Calculated properties

* CaTiO$_{3}$ (perovskite, 8 f.u. cell, 4 Na in place of Ca, 4 Nb in place of Ti), one SQS realization, zero-stress geometry, s.g. P1: DD-PBE0 on r2SCAN+rVV10 geometries (remark: not checked against measurements) calculated band gap 3.8 eV
* bare Si$_{0.5}$Ge$_{0.5}$(100)-p(2×2) with asymmetric dimers, one impact of a neutral 35 eV Ar atom, normal incidence, aimed at a point 0.1 Å from the middle of the widest gap between the top atoms, trajectory passing 0.51 Å from a Ge atom 2.9 Å below the top and 1.52 Å from a Ge atom 4.3 Å below the top, slab at 0 K, depth measured down from the host's highest atom, negative above it: r2SCAN molecular dynamics (remark: one trajectory, not a mean) kinetic energy of the slab (at 196.3 fs) 4.93 eV, kinetic energy of the slab (at 448.3 fs) 5.84 eV
* bare W(110), surface W atom (bonded to H and 10 W; level with the adsorbate-free surface's top heavy atom; one of 2 alike) beside reacted HI (split into I (on W) and H (on W)), coverage 0.88 per nm²: r2SCAN on r2SCAN+rVV10 geometries (remark: other products may be lower) Bader charge of W (ground state) 0.14 e, Bader charge of W (with the core hole, counting its charge) -0.45 e, range of the initial-state W 4f7/2 shifts over the like atoms (highest less lowest) 0.06 eV
* gas-phase protolysis Mo((CH3)3CN)2(N(CH3)2)2 + N2H4 → Mo((CH3)3CN)2(N(CH3)2)(NH2NH) + HN(CH3)2: PBE0-D3(BJ)//ωB97X-D3(BJ) (remark: the same calculation in ωB97M-V missed its lab check on activation energies) activation enthalpy at 298 K (from separated reactants, singlet path) 32.5 kJ/mol
* bare wurtzite ZnO(10-10), ordered monolayer of the sulfonic acid C8H18O3S (R-SO3H → RSO3* + H*, R = octyl, H* on a surface anion): r2SCAN+rVV10 on rev-vdW-DF2 geometries (remark: not checked against measurements; a small difference, which magnifies errors) reaction energy per added molecule (on going from 2.39 to 2.98 per nm², negative if favourable) -4.0 eV, reaction energy per added molecule (on going from 2.98 to 3.98 per nm², negative if favourable) -2.6 eV
* gas-phase oxidative addition of PH$_{3}$ to RhH(CO)$_{3}$ to form RhH$_{2}$(PH$_{2}$)(CO)$_{3}$: CCSD(T)//ωB97X-D3(BJ) (remark: the same calculation in ωB97M-V missed its lab check on activation energies; its basis overbinds saddles with such heavy atoms, so the barrier is probably too low) activation enthalpy at 298 K (from separated reactants, singlet path) -1.1 kJ/mol
* clean Cu$_{2}$O(111) slab, Cl atom (bonded to Cu of the surface) of reacted Si(nPr)Cl3 (split into C3H7Cl2Si (on Cu and O) and Cl (on Cu)), coverage 0.81 × 10¹⁴ cm⁻²: r2SCAN ΔSCF on r2SCAN+rVV10 geometries (remark: not checked against measurements; another termination may be more stable; the surface is metastable, as it has a lower form; includes a rearrangement of the slab; other products may be lower) core-level Cl 2p3/2 binding-energy shift (relative to Cl bonded to Si in gaseous Si(nPr)Cl3) -3.02 eV, initial-state part of the Cl 2p3/2 shift (relative to Cl bonded to Si in gaseous Si(nPr)Cl3) -0.79 eV, final-state (screening) part of the Cl 2p3/2 shift (relative to Cl bonded to Si in gaseous Si(nPr)Cl3) -2.23 eV
* hexagonal titanium silicocarbide (Ti$_{3}$SiC$_{2}$) [P6$_{3}$/mmc, #194], H$_\text{i}$ defect, another low-energy site, H coordinated by 3 Ti, 3 Si and 1 C, 2.03 Å from the nearest ideal Si site: r2SCAN+rVV10 on rescaled r2SCAN geometries (remark: not checked against measurements) relative energy (above r2SCAN's most stable site, which has H next to 2 Ti and 3 Si; without zero-point energy) 0.08 eV